Task: estimate the GGA-PBEsol result for SrCaScVO₆ (I4̄) (remark: doubtful: the cell and its end members may not have kept one structure).
Answer: excess enthalpy over a mechanical mixture of I4/m Sr₂ScVO₆ and I4/m Ca₂ScVO₆ 3.748 meV atom⁻¹